Simulation summary

crystal, symmetry, case, theory, remark, result
reaction Pt(MeCp)(CH3)3(g) + 4 chd(g) → Pt(s) + MeCpH(g) + 4 C6H6(g) + 2 H2(g) + 3 CH4(g), -, "MeCpH: 1-methylcyclopentadiene, chd: 1,3-cyclohexadiene", optB88-vdW//rev-vdW-DF2, "this method missed its lab check, putting depositions too far uphill", ΔE_elec of reaction -4.20 eV; Gibbs free energy change at 200 °C for gaseous reactants and products each at 1 bar -7.55 eV; Gibbs free energy change at 300 °C for gaseous reactants and products each at 1 bar -8.13 eV; Gibbs free energy change at 400 °C for gaseous reactants and products each at 1 bar -8.71 eV
polar orthorhombic HfO2, Pca21, "Ti substituting for Hf paired with N substituting for O, C1-symmetric defect at the 3-fold O site, q = +1", r2SCAN, -, d(N–O) at the defect 1.510 Å; total spin magnetic moment 0 Bohr magnetons
hydroxylated rutile SnO2(110) with surface densities of 4.7 terminal and 4.7 bridging OH per nm², -, "Ti atom (in Cl3Ti; bonded to 3 Cl, and to 2 O of the surface) of the adsorbed product of the step O-H* + TiCl4 → O-TiCl3* + HCl, adsorbed at an areal density of 0.78/nm²", r2SCAN+rVV10, the product may have lower forms, "shortest Ti-Cl bond distance 2.24 Å; maximum bond distance r_max(Ti–Cl) 2.33 Å; shortest adsorbate–surface Ti–O distance 1.73 Å; longest Ti–O bond length to the surface 2.21 Å; height along the surface normal, measured from the adsorbate-free slab's topmost heavy atom 1.4 Å"
Mg-doped polar orthorhombic Hf0.5Zr0.5O2 (Pca2₁) with Mg on 6.25% of cation sites and charge-compensating vacancies on 3.12% of O sites, -, "film constrained in plane to the (111) net of the polar phase, biaxially strained by 0%, own lowest-energy orientation, alloy modeled by one Hf15Zr15Mg2O62 SQS", PBEsol, not checked against measurements, calculated electronic band gap (counting any defect levels) 3.78 eV
ZrSi2, Cmcm, interstitial In, RPBE on r2SCAN geometries, not checked against measurements; it pushes an atom of Si off its site, solution energy of In relative to bulk In 3.90 eV
beta-Si3N4, -, "H in an interstitial position paired with Mg substituting for Si, spin-polarized, total moment 1 μB at charge state -2 and 0 μB at charge state -3", r2SCAN, one charge is never the lowest (negative U); it has rearranged away from the named sites; the pair isn't bound at some charges; one vibration describes it poorly; such values missed their lab check, "Huang–Rhys factor S for relaxation in charge state -2 from the geometry of charge state -3 34; energy of the effective phonon mode at charge -2, 1D configuration coordinate for the -2/-3 transition 50 meV; Huang–Rhys factor S for relaxation in charge state -3 from the geometry of charge state -2 19; energy of the effective phonon mode at charge -3, 1D configuration coordinate for the -2/-3 transition 96 meV"
hexagonal Ti3SiC2, P63/mmc, Pd substituting for C, r2SCAN, not checked against measurements, dissolution energy of Pd with bulk Pd and diamond as reference states 5.30 eV
Sn-O scission by H3PO4(aq) in Sn(OH)3-OSn(OH)2CH3 (Sn-oxo resist cluster model), -, "3 additional explicit H₂O, etchant at 1 mol L⁻¹, path starting with binding of the new group at the metal center", r2SCAN-D4/SMD//B3LYP-D4, "this method missed its lab check; the change with temperature is unreliable; rough, as its top isn't a saddle; the metal has fewer neighbors than in many solids, so may react far more easily than its film; the metal may hold too few waters; ωB97M-V's barriers on metals are below measured ones; forms with a further bridge, which can be much lower, were left out", common logarithm of the transition-state theory (TST) rate per bond per second in 1 molar etchant at 80 °C 6.6; common logarithm of the transition-state theory (TST) rate per bond per second in 1 molar etchant at 160 °C 7.7
hexagonal NbN, P-6m2, "Ge diffusing by the vacancy mechanism, N-site substitutional–vacancy pair, vacancy also on the N site", optB86b-vdW on r2SCAN geometries, not checked against measurements; a structure wasn't relaxed in its final electronic state; activation energies built on it missed their lab check, "in-plane migration barrier, (001) plane 3.62 eV; upper bound on the 3D migration barrier 5.65 eV; energy of the highest solute–vacancy exchange transition state above the lowest-energy solute–vacancy pair 2.90 eV"
Ge DB (three Ge back bonds) with the DB atom replaced by B near the GeO2/Ge(001) interface, -, at a depth of 0.8 Å in the Ge from interface 1, r2SCAN, one site in one model; the same calculation in HSE06 missed its lab check, Fermi energy relative to the Ge VBM at which charge states 0 and -1 are equally stable 0.08 eV
In2Se3 monolayer (α-In2Se3 type), -, "at +4% biaxial strain, in a form with sixfold metals and the middle anion off-centre, on the polar form's lattice", LDA, not checked against measurements, energy relative to the polar phase 80.71 meV per 5-atom cell
4H-SiC(0001) with 1 ML of OH atop the surface Si atoms, -, "band of the Si-O stretch of OH bonded to Hf and Si (2 modes per cell) at the reacting site after the step O-H* + HfCl4 → O-HfCl3* + HCl, 1.0 nm² supercell", PBEsol, "not checked against measurements; an idealized termination; the product may have lower forms; rough, from few k-points", in-plane infrared intensity Ix + Iy per cell 42 km/mol